Relaxed structures from a DFT study of these cases:
- a 2-atom Co cluster on bare AlN(10-10)
- a single Co adatom on bare AlN(10-10)
- a 3-atom Co cluster on bare AlN(10-10)
- a 4-atom Co cluster on bare AlN(10-10)
- a 5-atom Co cluster on bare AlN(10-10)
- a 6-atom Co cluster on bare AlN(10-10)

They can include metastable forms and reference structures, such as a clean host or a free molecule. Learned potentials proposed many of the starting structures, and made any amorphous part.

A slab (Al48Co4N48, net moment 8 μB), relaxed in r2SCAN+rVV10 with the first 48 atoms held:
100
Lattice="10.556 0 0 -4.6852 8.7729 0 0 0 27.4" pbc="T T F"
N 8.3 0.931 2
N 0.482 2.393 2
N 3.22 3.856 2
N 5.958 5.318 2
N -1.861 6.78 2
N 0.877 8.242 2
Al 1.306 0.851 2.201
Al 4.044 2.313 2.201
Al 6.782 3.775 2.201
Al -1.037 5.237 2.201
Al 1.701 6.699 2.201
Al 4.439 8.161 2.201
Al 6.656 0.716 2.763
N 3.024 0.928 2.84
Al -1.162 2.178 2.763
N 5.762 2.39 2.84
Al 1.576 3.64 2.763
N -2.057 3.853 2.84
Al 4.313 5.102 2.763
N 0.681 5.315 2.84
Al -3.505 6.564 2.763
N 3.419 6.777 2.84
Al -0.767 8.026 2.763
N -4.399 8.239 2.84
N 6.92 0.221 4.64
N -0.898 1.683 4.64
N 1.84 3.146 4.64
N 4.577 4.608 4.64
N -3.241 6.07 4.64
N -0.503 7.532 4.64
Al -0.01 0.019 4.68
Al 2.728 1.482 4.68
Al 5.466 2.944 4.68
Al -2.352 4.406 4.68
Al 0.386 5.868 4.68
Al 3.124 7.33 4.68
Al 5.277 0.003 5.512
N 1.644 0.218 5.535
Al 8.015 1.465 5.512
N 4.381 1.681 5.535
Al 0.197 2.927 5.512
N 7.119 3.143 5.535
Al 2.935 4.389 5.512
N -0.699 4.605 5.535
Al 5.672 5.852 5.512
N 2.039 6.067 5.535
Al -2.146 7.314 5.512
N 4.776 7.529 5.535
Al 1.369 0.735 7.348
N 8.298 0.955 7.324
Al 4.101 2.204 7.335
N 0.486 2.422 7.336
Al 6.839 3.668 7.334
N 3.21 3.874 7.308
Al -0.976 5.12 7.35
N 5.947 5.337 7.307
Al 1.758 6.58 7.344
N -1.887 6.792 7.338
Al 4.506 8.047 7.344
N 0.858 8.256 7.325
Al 6.65 0.726 8.169
N 3.023 0.953 8.228
Al -1.165 2.208 8.184
N 5.763 2.392 8.209
Al 1.584 3.692 8.216
N 8.477 3.866 8.231
Al 4.283 5.159 8.169
N 0.662 5.342 8.226
Al 7.004 6.587 8.215
N 3.394 6.823 8.2
Al -0.79 8.046 8.186
N -4.412 8.269 8.224
N 4.591 4.594 9.901
N 6.928 0.199 10.021
N -0.874 1.661 10.033
Al 5.463 2.956 9.992
N 1.879 3.142 10.047
N -0.495 7.499 10.037
Al 2.695 1.448 10.067
Al -2.307 4.414 10.068
Al 0.436 5.815 10.111
N 7.294 6.035 10.053
Al 3.157 7.258 10.085
Al 5.878 8.726 10.106
Al 5.239 0.062 10.69
Al 7.993 1.515 10.688
Al 0.165 3.044 10.673
Al -2.222 7.406 10.677
N 1.657 0.192 10.87
N 4.388 1.646 10.858
N 7.147 3.106 10.878
Al 2.987 4.467 10.91
N -0.687 4.578 10.872
Al 5.572 5.869 10.892
N 2.068 6.035 10.864
N 4.78 7.5 10.86
Co 4.345 2.661 12.454
Co 6.438 3.734 12.515
Co 4.514 4.846 13.088
Co 5.546 2.835 14.356

A slab (Al48Co4N48, net moment 8 μB), relaxed in r2SCAN+rVV10 with the first 48 atoms held:
100
Lattice="10.556 0 0 -4.6852 8.7729 0 0 0 27.4" pbc="T T F"
N 8.3 0.931 2
N 0.482 2.393 2
N 3.22 3.856 2
N 5.958 5.318 2
N -1.861 6.78 2
N 0.877 8.242 2
Al 1.306 0.851 2.201
Al 4.044 2.313 2.201
Al 6.782 3.775 2.201
Al -1.037 5.237 2.201
Al 1.701 6.699 2.201
Al 4.439 8.161 2.201
Al 6.656 0.716 2.763
N 3.024 0.928 2.84
Al -1.162 2.178 2.763
N 5.762 2.39 2.84
Al 1.576 3.64 2.763
N -2.057 3.853 2.84
Al 4.313 5.102 2.763
N 0.681 5.315 2.84
Al -3.505 6.564 2.763
N 3.419 6.777 2.84
Al -0.767 8.026 2.763
N -4.399 8.239 2.84
N 6.92 0.221 4.64
N -0.898 1.683 4.64
N 1.84 3.146 4.64
N 4.577 4.608 4.64
N -3.241 6.07 4.64
N -0.503 7.532 4.64
Al -0.01 0.019 4.68
Al 2.728 1.482 4.68
Al 5.466 2.944 4.68
Al -2.352 4.406 4.68
Al 0.386 5.868 4.68
Al 3.124 7.33 4.68
Al 5.277 0.003 5.512
N 1.644 0.218 5.535
Al 8.015 1.465 5.512
N 4.381 1.681 5.535
Al 0.197 2.927 5.512
N 7.119 3.143 5.535
Al 2.935 4.389 5.512
N -0.699 4.605 5.535
Al 5.672 5.852 5.512
N 2.039 6.067 5.535
Al -2.146 7.314 5.512
N 4.776 7.529 5.535
N 8.3 0.956 7.306
Al 4.092 2.198 7.331
Al 6.85 3.671 7.331
N 3.203 3.871 7.32
N 5.954 5.341 7.32
Al 1.747 6.584 7.326
Al 4.509 8.059 7.326
N 0.857 8.256 7.306
Al 1.38 0.741 7.357
N 0.467 2.416 7.35
Al -0.987 5.115 7.357
N -1.871 6.805 7.35
Al 6.637 0.752 8.15
Al 9.356 2.203 8.223
N 5.747 2.418 8.164
Al 1.571 3.67 8.217
Al 4.297 5.131 8.17
N 0.664 5.336 8.224
Al 7.029 6.585 8.217
N 3.414 6.787 8.156
Al -0.767 8.072 8.223
N -4.408 8.265 8.224
N 3.025 0.966 8.256
N 8.467 3.873 8.256
N 6.941 0.182 9.88
Al 3.127 7.323 9.93
Al 5.475 2.927 9.952
N 4.585 4.593 9.975
Al 0.047 0.037 10.056
Al 2.792 1.447 10.146
N 9.642 1.665 10.07
N 1.878 3.127 10.072
Al 8.198 4.333 10.145
Al 0.34 5.831 10.056
N 7.31 6.027 10.072
N -0.479 7.535 10.07
Al 0.144 3.031 10.693
Al -2.202 7.415 10.693
Al 2.943 4.459 10.824
Al 5.61 5.882 10.82
N 2.034 6.051 10.754
N 4.793 7.523 10.755
Al 5.361 0.036 10.887
N 1.667 0.2 10.882
Al 7.941 1.414 10.887
N 4.475 1.689 10.898
N 7.06 3.07 10.899
N -0.697 4.575 10.882
Co 5.98 1.98 12.29
Co 2.412 6.4 12.566
Co 4.296 7.404 12.566
Co 7.023 0.033 12.982

A slab (Al48Co4N48, net moment 8 μB), relaxed in r2SCAN+rVV10 with the first 48 atoms held:
100
Lattice="10.556 0 0 -4.6852 8.7729 0 0 0 27.4" pbc="T T F"
N 8.3 0.931 2
N 0.482 2.393 2
N 3.22 3.856 2
N 5.958 5.318 2
N -1.861 6.78 2
N 0.877 8.242 2
Al 1.306 0.851 2.201
Al 4.044 2.313 2.201
Al 6.782 3.775 2.201
Al -1.037 5.237 2.201
Al 1.701 6.699 2.201
Al 4.439 8.161 2.201
Al 6.656 0.716 2.763
N 3.024 0.928 2.84
Al -1.162 2.178 2.763
N 5.762 2.39 2.84
Al 1.576 3.64 2.763
N -2.057 3.853 2.84
Al 4.313 5.102 2.763
N 0.681 5.315 2.84
Al -3.505 6.564 2.763
N 3.419 6.777 2.84
Al -0.767 8.026 2.763
N -4.399 8.239 2.84
N 6.92 0.221 4.64
N -0.898 1.683 4.64
N 1.84 3.146 4.64
N 4.577 4.608 4.64
N -3.241 6.07 4.64
N -0.503 7.532 4.64
Al -0.01 0.019 4.68
Al 2.728 1.482 4.68
Al 5.466 2.944 4.68
Al -2.352 4.406 4.68
Al 0.386 5.868 4.68
Al 3.124 7.33 4.68
Al 5.277 0.003 5.512
N 1.644 0.218 5.535
Al 8.015 1.465 5.512
N 4.381 1.681 5.535
Al 0.197 2.927 5.512
N 7.119 3.143 5.535
Al 2.935 4.389 5.512
N -0.699 4.605 5.535
Al 5.672 5.852 5.512
N 2.039 6.067 5.535
Al -2.146 7.314 5.512
N 4.776 7.529 5.535
Al 1.374 0.736 7.344
N 8.282 0.946 7.324
Al 4.106 2.196 7.35
N 0.48 2.417 7.324
Al 6.838 3.667 7.334
N 3.223 3.883 7.336
Al -0.979 5.13 7.335
N 5.947 5.336 7.306
Al 1.762 6.582 7.349
N -1.871 6.798 7.307
Al 4.497 8.042 7.345
N 0.852 8.255 7.336
Al 6.633 0.735 8.183
N 3.011 0.957 8.225
Al -1.168 2.19 8.168
N 5.762 2.415 8.23
Al 1.572 3.67 8.185
N -2.058 3.853 8.209
Al 4.321 5.153 8.213
N 0.661 5.329 8.229
Al -3.535 6.62 8.169
N 3.402 6.803 8.224
Al -0.814 8.048 8.214
N -4.423 8.284 8.201
N 7.321 6.052 9.901
N 6.927 0.188 10.032
N -0.885 1.663 10.019
N 1.864 3.12 10.034
Al 8.196 4.415 9.993
N 4.618 4.604 10.048
N -0.522 7.497 10.046
Al 2.746 1.411 10.11
Al 5.435 2.911 10.066
Al 0.433 5.876 10.067
Al 3.17 7.278 10.106
Al -4.654 8.724 10.086
Al 5.199 0.093 10.671
Al 7.984 1.513 10.685
Al 0.171 2.989 10.685
Al 2.902 4.504 10.674
N 1.656 0.176 10.86
N 4.399 1.655 10.869
N 7.133 3.1 10.878
N -0.673 4.576 10.856
Al 5.715 5.941 10.896
N 2.053 6.039 10.87
Al -2.24 7.315 10.904
N 4.8 7.506 10.857
Co 6.995 4.07 12.5
Co -1.473 5.173 12.465
Co 7.166 6.253 13.087
Co 8.259 4.253 14.331

A slab (Al48Co4N48, net moment 8 μB), relaxed in r2SCAN+rVV10 with the first 48 atoms held:
100
Lattice="10.556 0 0 -4.6852 8.7729 0 0 0 27.4" pbc="T T F"
N 8.3 0.931 2
N 0.482 2.393 2
N 3.22 3.856 2
N 5.958 5.318 2
N -1.861 6.78 2
N 0.877 8.242 2
Al 1.306 0.851 2.201
Al 4.044 2.313 2.201
Al 6.782 3.775 2.201
Al -1.037 5.237 2.201
Al 1.701 6.699 2.201
Al 4.439 8.161 2.201
Al 6.656 0.716 2.763
N 3.024 0.928 2.84
Al -1.162 2.178 2.763
N 5.762 2.39 2.84
Al 1.576 3.64 2.763
N -2.057 3.853 2.84
Al 4.313 5.102 2.763
N 0.681 5.315 2.84
Al -3.505 6.564 2.763
N 3.419 6.777 2.84
Al -0.767 8.026 2.763
N -4.399 8.239 2.84
N 6.92 0.221 4.64
N -0.898 1.683 4.64
N 1.84 3.146 4.64
N 4.577 4.608 4.64
N -3.241 6.07 4.64
N -0.503 7.532 4.64
Al -0.01 0.019 4.68
Al 2.728 1.482 4.68
Al 5.466 2.944 4.68
Al -2.352 4.406 4.68
Al 0.386 5.868 4.68
Al 3.124 7.33 4.68
Al 5.277 0.003 5.512
N 1.644 0.218 5.535
Al 8.015 1.465 5.512
N 4.381 1.681 5.535
Al 0.197 2.927 5.512
N 7.119 3.143 5.535
Al 2.935 4.389 5.512
N -0.699 4.605 5.535
Al 5.672 5.852 5.512
N 2.039 6.067 5.535
Al -2.146 7.314 5.512
N 4.776 7.529 5.535
Al 1.367 0.735 7.347
N 8.291 0.952 7.311
Al 4.101 2.195 7.336
N 0.463 2.41 7.336
Al 6.848 3.662 7.336
N 3.205 3.869 7.324
Al -0.974 5.122 7.347
N 5.954 5.337 7.324
Al 1.759 6.587 7.342
N -1.864 6.805 7.336
Al 4.5 8.051 7.343
N 0.864 8.261 7.311
Al 6.643 0.741 8.177
N 3.017 0.953 8.224
Al 9.361 2.191 8.214
N 5.749 2.415 8.205
Al 1.55 3.677 8.185
N 8.483 3.871 8.224
Al 4.294 5.138 8.167
N 0.665 5.342 8.223
Al -3.521 6.606 8.185
N 3.41 6.792 8.198
Al -0.76 8.062 8.214
N -4.413 8.268 8.223
N 6.936 0.192 9.933
Al 5.485 2.907 10.015
N 1.85 3.119 10.032
N 4.595 4.574 10.004
N -3.224 6.047 10.032
Al 2.711 1.43 10.064
N 9.642 1.653 10.056
Al -2.3 4.391 10.064
Al 0.405 5.842 10.104
Al 3.138 7.303 10.058
N -0.469 7.528 10.056
Al 5.872 8.762 10.103
Al 0.126 3.027 10.679
Al 2.879 4.506 10.673
Al 5.607 5.963 10.672
Al -2.189 7.429 10.678
N 4.379 1.651 10.827
N 7.145 3.128 10.827
N 2.058 6.054 10.847
N 4.777 7.506 10.847
Al 5.345 0.017 10.884
N 1.652 0.194 10.87
Al 7.966 1.416 10.884
N -0.683 4.584 10.87
Co 4.785 1.702 12.648
Co 6.878 2.819 12.649
Co 6.721 0.597 13.079
Co 5.65 2.596 14.494

A slab (Al48Co4N48, net moment 8 μB), relaxed in PBEsol with the first 48 atoms held:
100
Lattice="10.556 0 0 -4.6852 8.7729 0 0 0 27.4" pbc="T T F"
N 8.3 0.931 2
N 0.482 2.393 2
N 3.22 3.856 2
N 5.958 5.318 2
N -1.861 6.78 2
N 0.877 8.242 2
Al 1.306 0.851 2.201
Al 4.044 2.313 2.201
Al 6.782 3.775 2.201
Al -1.037 5.237 2.201
Al 1.701 6.699 2.201
Al 4.439 8.161 2.201
Al 6.656 0.716 2.763
N 3.024 0.928 2.84
Al -1.162 2.178 2.763
N 5.762 2.39 2.84
Al 1.576 3.64 2.763
N -2.057 3.853 2.84
Al 4.313 5.102 2.763
N 0.681 5.315 2.84
Al -3.505 6.564 2.763
N 3.419 6.777 2.84
Al -0.767 8.026 2.763
N -4.399 8.239 2.84
N 6.92 0.221 4.64
N -0.898 1.683 4.64
N 1.84 3.146 4.64
N 4.577 4.608 4.64
N -3.241 6.07 4.64
N -0.503 7.532 4.64
Al -0.01 0.019 4.68
Al 2.728 1.482 4.68
Al 5.466 2.944 4.68
Al -2.352 4.406 4.68
Al 0.386 5.868 4.68
Al 3.124 7.33 4.68
Al 5.277 0.003 5.512
N 1.644 0.218 5.535
Al 8.015 1.465 5.512
N 4.381 1.681 5.535
Al 0.197 2.927 5.512
N 7.119 3.143 5.535
Al 2.935 4.389 5.512
N -0.699 4.605 5.535
Al 5.672 5.852 5.512
N 2.039 6.067 5.535
Al -2.146 7.314 5.512
N 4.776 7.529 5.535
N 8.305 0.96 7.304
Al 4.09 2.199 7.337
Al 6.851 3.673 7.337
N 3.201 3.872 7.326
N 5.954 5.342 7.326
Al 1.747 6.581 7.331
Al 4.512 8.058 7.331
N 0.851 8.254 7.304
Al 1.383 0.741 7.366
N 0.467 2.417 7.358
Al -0.988 5.112 7.366
N -1.872 6.806 7.358
Al 6.634 0.757 8.135
Al 9.356 2.202 8.237
N 5.743 2.425 8.178
Al 1.574 3.666 8.237
Al 4.301 5.124 8.187
N 0.664 5.334 8.238
Al 7.03 6.58 8.237
N 3.417 6.781 8.16
Al -0.766 8.071 8.238
N -4.406 8.264 8.238
N 3.027 0.971 8.28
N 8.462 3.874 8.279
N 6.937 0.189 9.847
Al 3.121 7.334 9.927
Al 5.482 2.913 9.978
N 4.589 4.585 10.003
Al 0.054 0.043 10.068
N 9.643 1.666 10.082
N 1.89 3.127 10.102
Al 0.331 5.828 10.068
N 7.303 6.018 10.102
N -0.481 7.535 10.082
Al 2.803 1.44 10.177
Al 8.197 4.321 10.177
Al 0.147 3.029 10.713
Al -2.203 7.412 10.713
N 2.029 6.067 10.766
N 4.782 7.537 10.767
Al 5.393 0.007 10.91
N 1.666 0.202 10.918
Al 7.947 1.372 10.91
Al 2.944 4.474 10.859
N -0.698 4.577 10.917
Al 5.597 5.891 10.859
N 4.488 1.673 10.963
N 7.066 3.05 10.963
Co 5.971 1.998 12.284
Co 2.389 6.475 12.541
Co 4.242 7.466 12.541
Co 7.007 0.059 12.82

A slab (Al48Co4N48, net moment 8 μB), relaxed in rev-vdW-DF2 with the first 48 atoms held:
100
Lattice="10.556 0 0 -4.6852 8.7729 0 0 0 27.4" pbc="T T F"
N 8.3 0.931 2
N 0.482 2.393 2
N 3.22 3.856 2
N 5.958 5.318 2
N -1.861 6.78 2
N 0.877 8.242 2
Al 1.306 0.851 2.201
Al 4.044 2.313 2.201
Al 6.782 3.775 2.201
Al -1.037 5.237 2.201
Al 1.701 6.699 2.201
Al 4.439 8.161 2.201
Al 6.656 0.716 2.763
N 3.024 0.928 2.84
Al -1.162 2.178 2.763
N 5.762 2.39 2.84
Al 1.576 3.64 2.763
N -2.057 3.853 2.84
Al 4.313 5.102 2.763
N 0.681 5.315 2.84
Al -3.505 6.564 2.763
N 3.419 6.777 2.84
Al -0.767 8.026 2.763
N -4.399 8.239 2.84
N 6.92 0.221 4.64
N -0.898 1.683 4.64
N 1.84 3.146 4.64
N 4.577 4.608 4.64
N -3.241 6.07 4.64
N -0.503 7.532 4.64
Al -0.01 0.019 4.68
Al 2.728 1.482 4.68
Al 5.466 2.944 4.68
Al -2.352 4.406 4.68
Al 0.386 5.868 4.68
Al 3.124 7.33 4.68
Al 5.277 0.003 5.512
N 1.644 0.218 5.535
Al 8.015 1.465 5.512
N 4.381 1.681 5.535
Al 0.197 2.927 5.512
N 7.119 3.143 5.535
Al 2.935 4.389 5.512
N -0.699 4.605 5.535
Al 5.672 5.852 5.512
N 2.039 6.067 5.535
Al -2.146 7.314 5.512
N 4.776 7.529 5.535
N 8.303 0.959 7.311
Al 4.091 2.197 7.344
Al 6.851 3.671 7.344
N 3.201 3.872 7.332
N 5.954 5.342 7.332
Al 1.747 6.58 7.337
Al 4.512 8.057 7.337
N 0.852 8.255 7.312
Al 1.381 0.739 7.373
N 0.467 2.416 7.362
Al -0.986 5.113 7.373
N -1.871 6.806 7.362
Al 6.636 0.753 8.155
Al 9.358 2.201 8.249
N 5.744 2.423 8.19
Al 1.573 3.666 8.246
Al 4.302 5.124 8.198
Al 7.031 6.581 8.246
N 3.416 6.782 8.173
Al -0.766 8.069 8.249
N 3.025 0.97 8.29
N 8.464 3.874 8.289
N 0.665 5.336 8.252
N -4.408 8.264 8.252
N 6.938 0.189 9.878
Al 3.123 7.33 9.945
Al 5.482 2.914 9.993
N 4.589 4.586 10.02
Al 0.048 0.037 10.091
N 9.643 1.665 10.1
N 1.885 3.127 10.115
Al 0.339 5.83 10.091
N 7.306 6.022 10.115
N -0.479 7.534 10.1
Al 2.797 1.442 10.193
Al 8.199 4.327 10.192
Al 0.148 3.023 10.751
N 2.038 6.065 10.797
Al -2.198 7.408 10.751
N 4.779 7.529 10.797
Al 5.385 0.014 10.936
N 1.665 0.199 10.937
Al 7.945 1.382 10.936
Al 2.944 4.465 10.884
N -0.695 4.577 10.937
Al 5.604 5.886 10.884
N 4.483 1.675 10.97
N 7.066 3.055 10.97
Co 5.96 2.019 12.349
Co 2.393 6.447 12.603
Co 4.263 7.447 12.603
Co 6.999 0.073 12.885

A slab (Al48Co4N48, net moment 8 μB), relaxed in PBEsol with the first 48 atoms held:
100
Lattice="10.556 0 0 -4.6852 8.7729 0 0 0 27.4" pbc="T T F"
N 8.3 0.931 2
N 0.482 2.393 2
N 3.22 3.856 2
N 5.958 5.318 2
N -1.861 6.78 2
N 0.877 8.242 2
Al 1.306 0.851 2.201
Al 4.044 2.313 2.201
Al 6.782 3.775 2.201
Al -1.037 5.237 2.201
Al 1.701 6.699 2.201
Al 4.439 8.161 2.201
Al 6.656 0.716 2.763
N 3.024 0.928 2.84
Al -1.162 2.178 2.763
N 5.762 2.39 2.84
Al 1.576 3.64 2.763
N -2.057 3.853 2.84
Al 4.313 5.102 2.763
N 0.681 5.315 2.84
Al -3.505 6.564 2.763
N 3.419 6.777 2.84
Al -0.767 8.026 2.763
N -4.399 8.239 2.84
N 6.92 0.221 4.64
N -0.898 1.683 4.64
N 1.84 3.146 4.64
N 4.577 4.608 4.64
N -3.241 6.07 4.64
N -0.503 7.532 4.64
Al -0.01 0.019 4.68
Al 2.728 1.482 4.68
Al 5.466 2.944 4.68
Al -2.352 4.406 4.68
Al 0.386 5.868 4.68
Al 3.124 7.33 4.68
Al 5.277 0.003 5.512
N 1.644 0.218 5.535
Al 8.015 1.465 5.512
N 4.381 1.681 5.535
Al 0.197 2.927 5.512
N 7.119 3.143 5.535
Al 2.935 4.389 5.512
N -0.699 4.605 5.535
Al 5.672 5.852 5.512
N 2.039 6.067 5.535
Al -2.146 7.314 5.512
N 4.776 7.529 5.535
Al 1.375 0.737 7.349
N 8.28 0.947 7.328
N 0.481 2.418 7.328
Al 6.841 3.667 7.342
N 3.225 3.885 7.341
Al -0.98 5.127 7.342
N 5.947 5.338 7.31
N -1.871 6.799 7.31
Al 4.495 8.041 7.35
N 0.849 8.255 7.341
Al 4.109 2.197 7.355
Al 1.762 6.581 7.355
Al 6.633 0.733 8.196
N 3.012 0.959 8.237
Al -1.167 2.187 8.181
N 5.763 2.417 8.244
Al 1.574 3.668 8.196
N -2.057 3.853 8.227
Al 4.323 5.153 8.227
N 0.659 5.328 8.243
Al -3.535 6.621 8.175
N 3.4 6.804 8.238
Al -0.815 8.046 8.228
N -4.425 8.287 8.211
N -3.235 6.057 9.91
N 6.926 0.183 10.045
N -0.885 1.659 10.033
N 1.868 3.12 10.046
Al -2.358 4.418 10.017
Al 2.746 1.408 10.122
Al 5.432 2.909 10.082
N 4.622 4.609 10.065
Al 0.434 5.877 10.081
Al 3.174 7.274 10.122
N -0.528 7.496 10.065
Al -4.654 8.718 10.098
Al 5.196 0.096 10.688
Al 7.983 1.511 10.706
Al 0.176 2.981 10.706
Al 2.902 4.508 10.688
N 1.647 0.188 10.896
N 4.392 1.66 10.904
N 7.127 3.101 10.895
N -0.669 4.576 10.896
Al 5.722 5.939 10.926
N 2.049 6.045 10.903
Al -2.247 7.32 10.926
N 4.799 7.511 10.896
Co 7.024 4.074 12.498
Co -1.428 5.207 12.492
Co 7.23 6.207 13.037
Co -2.285 4.279 14.21

A slab (Al48Co4N48, net moment 8 μB), relaxed in rev-vdW-DF2 with the first 48 atoms held:
100
Lattice="10.556 0 0 -4.6852 8.7729 0 0 0 27.4" pbc="T T F"
N 8.3 0.931 2
N 0.482 2.393 2
N 3.22 3.856 2
N 5.958 5.318 2
N -1.861 6.78 2
N 0.877 8.242 2
Al 1.306 0.851 2.201
Al 4.044 2.313 2.201
Al 6.782 3.775 2.201
Al -1.037 5.237 2.201
Al 1.701 6.699 2.201
Al 4.439 8.161 2.201
Al 6.656 0.716 2.763
N 3.024 0.928 2.84
Al -1.162 2.178 2.763
N 5.762 2.39 2.84
Al 1.576 3.64 2.763
N -2.057 3.853 2.84
Al 4.313 5.102 2.763
N 0.681 5.315 2.84
Al -3.505 6.564 2.763
N 3.419 6.777 2.84
Al -0.767 8.026 2.763
N -4.399 8.239 2.84
N 6.92 0.221 4.64
N -0.898 1.683 4.64
N 1.84 3.146 4.64
N 4.577 4.608 4.64
N -3.241 6.07 4.64
N -0.503 7.532 4.64
Al -0.01 0.019 4.68
Al 2.728 1.482 4.68
Al 5.466 2.944 4.68
Al -2.352 4.406 4.68
Al 0.386 5.868 4.68
Al 3.124 7.33 4.68
Al 5.277 0.003 5.512
N 1.644 0.218 5.535
Al 8.015 1.465 5.512
N 4.381 1.681 5.535
Al 0.197 2.927 5.512
N 7.119 3.143 5.535
Al 2.935 4.389 5.512
N -0.699 4.605 5.535
Al 5.672 5.852 5.512
N 2.039 6.067 5.535
Al -2.146 7.314 5.512
N 4.776 7.529 5.535
N 8.28 0.947 7.334
N 0.48 2.417 7.333
Al 6.84 3.666 7.347
N 3.224 3.885 7.347
Al -0.979 5.127 7.348
N 5.947 5.338 7.318
N -1.871 6.8 7.317
N 0.85 8.255 7.347
Al 1.375 0.735 7.356
Al 4.109 2.196 7.361
Al 1.763 6.581 7.361
Al 4.496 8.04 7.356
Al 6.633 0.733 8.208
Al -1.167 2.187 8.192
Al 1.574 3.667 8.208
N -2.058 3.853 8.235
Al 4.322 5.151 8.24
Al -3.533 6.617 8.193
Al -0.812 8.045 8.24
N -4.424 8.284 8.224
N 3.013 0.959 8.25
N 5.762 2.418 8.255
N 0.66 5.329 8.254
N 3.4 6.804 8.251
N -3.233 6.054 9.937
N -0.885 1.66 10.049
Al -2.356 4.413 10.03
N 6.926 0.184 10.063
Al 2.747 1.41 10.141
Al 5.437 2.909 10.1
N 1.867 3.12 10.063
N 4.621 4.607 10.084
Al 0.431 5.873 10.099
Al 3.172 7.275 10.142
N -0.526 7.495 10.085
Al -4.656 8.721 10.116
Al 5.201 0.09 10.727
Al 7.987 1.506 10.743
Al 0.179 2.974 10.742
Al 2.905 4.501 10.727
N 1.647 0.188 10.914
N 4.395 1.659 10.922
N 7.132 3.102 10.914
N -0.672 4.572 10.915
N 2.048 6.042 10.921
N 4.799 7.511 10.913
Al 5.72 5.937 10.954
Al -2.244 7.321 10.954
Co -1.411 5.201 12.549
Co 7.022 4.056 12.554
Co 7.228 6.211 13.091
Co -2.263 4.24 14.28

A slab (Al48Co5N48, net moment 9 μB), relaxed in r2SCAN+rVV10 with the first 48 atoms held:
101
Lattice="10.556 0 0 -4.6852 8.7729 0 0 0 27.4" pbc="T T F"
N 8.3 0.931 2
N 0.482 2.393 2
N 3.22 3.856 2
N 5.958 5.318 2
N -1.861 6.78 2
N 0.877 8.242 2
Al 1.306 0.851 2.201
Al 4.044 2.313 2.201
Al 6.782 3.775 2.201
Al -1.037 5.237 2.201
Al 1.701 6.699 2.201
Al 4.439 8.161 2.201
Al 6.656 0.716 2.763
N 3.024 0.928 2.84
Al -1.162 2.178 2.763
N 5.762 2.39 2.84
Al 1.576 3.64 2.763
N -2.057 3.853 2.84
Al 4.313 5.102 2.763
N 0.681 5.315 2.84
Al -3.505 6.564 2.763
N 3.419 6.777 2.84
Al -0.767 8.026 2.763
N -4.399 8.239 2.84
N 6.92 0.221 4.64
N -0.898 1.683 4.64
N 1.84 3.146 4.64
N 4.577 4.608 4.64
N -3.241 6.07 4.64
N -0.503 7.532 4.64
Al -0.01 0.019 4.68
Al 2.728 1.482 4.68
Al 5.466 2.944 4.68
Al -2.352 4.406 4.68
Al 0.386 5.868 4.68
Al 3.124 7.33 4.68
Al 5.277 0.003 5.512
N 1.644 0.218 5.535
Al 8.015 1.465 5.512
N 4.381 1.681 5.535
Al 0.197 2.927 5.512
N 7.119 3.143 5.535
Al 2.935 4.389 5.512
N -0.699 4.605 5.535
Al 5.672 5.852 5.512
N 2.039 6.067 5.535
Al -2.146 7.314 5.512
N 4.776 7.529 5.535
Al 1.365 0.741 7.34
N 8.288 0.957 7.344
Al 4.103 2.204 7.341
N 0.467 2.407 7.304
N 3.216 3.876 7.304
Al -0.99 5.123 7.325
N 5.944 5.341 7.344
Al 1.77 6.596 7.326
N -1.874 6.799 7.319
Al 4.507 8.053 7.35
N 0.869 8.264 7.318
Al 6.834 3.656 7.352
Al 6.625 0.741 8.211
N 3.015 0.943 8.217
Al -1.155 2.214 8.215
N 5.733 2.409 8.247
Al 1.557 3.673 8.158
N -2.07 3.876 8.221
Al 4.281 5.116 8.215
N 0.665 5.341 8.163
Al -3.51 6.601 8.208
N 3.408 6.801 8.217
Al -0.781 8.059 8.184
N -4.398 8.271 8.245
N 1.854 3.121 9.894
N 6.914 0.2 10.049
Al 2.746 1.454 10.027
Al 0.398 5.848 9.95
N -0.495 7.523 9.975
N -0.861 1.672 10.05
Al 5.489 2.905 10.111
Al 8.189 4.357 10.057
N 4.569 4.568 10.052
N -3.217 6.061 10.054
Al 3.169 7.322 10.051
Al 5.872 8.754 10.102
Al 7.974 1.569 10.672
Al 5.607 5.943 10.675
N -0.68 4.568 10.793
N 2.059 6.035 10.769
Al 0.279 2.95 10.916
N 7.136 3.114 10.874
Al 2.865 4.357 10.898
Al -2.108 7.325 10.874
N 4.79 7.5 10.87
Al 0.574 8.739 10.922
N 1.679 0.17 10.96
N 4.397 1.621 10.958
Co 1.461 1.384 12.45
Co 3.405 2.466 12.416
Co -0.494 5.282 12.506
Co 1.392 6.284 12.518
Co 1.533 3.817 13.101
